Simulation summary

| compound | method | result |
|---|---|---|
| CdS(11-20) (P6_3mc) with a CoSi(100) (P2_13) overlayer | r2SCAN+rVV10 | minimum interfacial distance 2.23 Å; interface dipole (ID) -0.250 eV |
| AgInS2(103) (I-42d) with a TaN(11-20) (P-6m2) overlayer, coincidence cell 2 | r2SCAN+rVV10 | minimum interfacial distance 2.30 Å; interface dipole (ID) -0.984 eV |
| SiO2(01-11) (P3_221) with a CaCl2(010) (Pnnm) overlayer | r2SCAN+rVV10 | minimum interfacial distance 2.04 Å |
| Fm-3m TiC(100) on Fm-3m YN(100) | r2SCAN+rVV10 | minimum interfacial distance 2.72 Å; interface dipole (ID) 1.17 eV |
| I4/mmm MoSi2(001) on P-1 HfZrO4(001) [baddeleyite (001)], fit 2 | r2SCAN+rVV10 | minimum interfacial distance 1.70 Å; interface dipole (ID) 0.731 eV |
| Si2CN4(100) (Aea2) with a RuB2(001) (Pmmn) overlayer | r2SCAN+rVV10 | minimum interfacial distance 2.07 Å; interface dipole (ID) -1.97 eV |
| SrGa4O7(100) (C2/c) with a V3B2(100) (P4/mbm) overlayer | r2SCAN+rVV10 | minimum interfacial distance 1.87 Å; interface dipole (ID) -1.53 eV |
| OsP2(010) (Pnnm) with a RuAl(100) (Pm-3m) overlayer, coincidence cell 3 | r2SCAN+rVV10 | minimum interfacial distance 2.26 Å; interface dipole (ID) -0.952 eV |
| CuAlO2(10-10) (P6_3/mmc) with an Ag(111) (Fm-3m) overlayer, coincidence cell 3 | r2SCAN+rVV10 | minimum interfacial distance 2.46 Å; interface dipole (ID) 0.582 eV |
| AgAlSe2(101) (I-42d) with a V8N(110) (P4_2/mnm) overlayer | r2SCAN+rVV10 | minimum interfacial distance 2.43 Å; interface dipole (ID) -0.685 eV |
| P-6m2 LiPd(0001) on P3121 GaPO4(10-12) | r2SCAN+rVV10 | minimum interfacial distance 1.86 Å; interface dipole (ID) -1.58 eV |
| La2Sn2O7(100) (Fd-3m) with a Si(100) (Fd-3m) overlayer | r2SCAN+rVV10 | minimum interfacial distance 1.65 Å |
| Si(100) (Fd-3m) with a Zn2SnO4(001) (Imma) [spinel (100)] overlayer | r2SCAN+rVV10 | minimum interfacial distance 1.70 Å; interface dipole (ID) -1.09 eV |
| Pm-3m LaPb3(110) on P21/c La2SiO5(100) | r2SCAN+rVV10 | minimum interfacial distance 2.42 Å; interface dipole (ID) 1.92 eV |
| RbHgF3(110) (Pm-3m) with a Pt(110) (Fm-3m) overlayer, coincidence cell 2 | r2SCAN+rVV10 | minimum interfacial distance 2.02 Å; interface dipole (ID) -0.390 eV |
| P-6m2 WN(0001) on I-42m Zr3GeO8(101) | r2SCAN+rVV10 | minimum interfacial distance 1.91 Å; interface dipole (ID) 2.09 eV |
| Mg2Ge(111) (Fm-3m) with a MoC(10-11) (P-6m2) overlayer | r2SCAN+rVV10 | minimum interfacial distance 2.21 Å; interface dipole (ID) 1.09 eV |
| C2/m Ni3Sn4(001) on Pnma Sb2Se3(100) | r2SCAN+rVV10 | minimum interfacial distance 2.26 Å; interface dipole (ID) 0.135 eV |
| MgB7(010) (Imma) with a WN(10-10) (P-6m2) overlayer | r2SCAN+rVV10 | minimum interfacial distance 1.54 Å; interface dipole (ID) 1.65 eV |
| GeO2(01-11) (P3_121) with an In6S7(001) (P2_1/m) overlayer, coincidence cell 2 | r2SCAN+rVV10 | minimum interfacial distance 2.16 Å |
| Ta2O5(100) (C2/c) with a NbAs2(001) (C2/m) overlayer | r2SCAN+rVV10 | minimum interfacial distance 2.11 Å; interface dipole (ID) -0.597 eV |
| Im-3m Ta(110) on I4/mmm Ba3In2O6(001) | r2SCAN+rVV10 | minimum interfacial distance 1.95 Å; interface dipole (ID) 2.51 eV |
| LaCuO3(01-12) (R-3c) with a Li(100) (Im-3m) overlayer | r2SCAN+rVV10 | minimum interfacial distance 1.75 Å |
| BeSe(110) (F-43m) with an YSi2(10-10) (P6/mmm) overlayer | r2SCAN+rVV10 | minimum interfacial distance 2.21 Å; interface dipole (ID) -0.282 eV |